Computed values

- CaPb(BO3)2 (R-3): DFT-r2SCAN shear modulus G 54 GPa, Young's modulus E 139 GPa
- Ni2In-type GaMnPt: DFT-r2SCAN shear modulus G 48 GPa, Young's modulus E 129 GPa
- Li2CoO3 (Fddd): r2SCAN+U shear modulus G 95 GPa, Young's modulus E 229 GPa
- monoclinic AgAl2CuS4 (Pc, no. 7): DFT-r2SCAN shear modulus G 28 GPa, Young's modulus E 75 GPa
- Pd3AgAuZn4Al (P4mm): r2SCAN+rVV10 shear modulus G 31 GPa, Young's modulus E 86 GPa
- cubic BeCr2O4 (beryllium chromite) (Fd-3m, no. 227): DFT-r2SCAN shear modulus G 123 GPa, Young's modulus E 310 GPa
- cubic Ca3OZn (Pm-3m, no. 221): DFT-r2SCAN shear modulus G 31 GPa, Young's modulus E 77 GPa
- monoclinic NaSbSe2 (C2/c, no. 15): r2SCAN+rVV10 shear modulus G 16 GPa, Young's modulus E 40 GPa
- orthorhombic CoNi5Si3 (Pnma, no. 62): DFT-r2SCAN shear modulus G 91.5 GPa, Young's modulus E 241 GPa
- orthorhombic AsCoRh (Pnma, no. 62): DFT-r2SCAN shear modulus G 40 GPa, Young's modulus E 111 GPa
- tetragonal Al2O4V (P4_122, no. 91): r2SCAN+U shear modulus G 112 GPa, Young's modulus E 287 GPa
- hexagonal C2HfMgTi2 (P6_3/mmc, no. 194): DFT-r2SCAN shear modulus G 67.4 GPa, Young's modulus E 171 GPa
- trigonal Ga2Mo4O9 (P-3c1, no. 165): r2SCAN+U shear modulus G 83 GPa, Young's modulus E 219 GPa
- rhombohedral Co3NiTa2 (R-3m, no. 166): DFT-r2SCAN shear modulus G 98 GPa, Young's modulus E 256 GPa
- MnSi2B2O8 (P-31c): r2SCAN+U shear modulus G 74 GPa, Young's modulus E 190 GPa
- orthorhombic Li3MnO4 (lithium manganate(V)) (Pmn2_1, no. 31): DFT-r2SCAN shear modulus G 35 GPa, Young's modulus E 90 GPa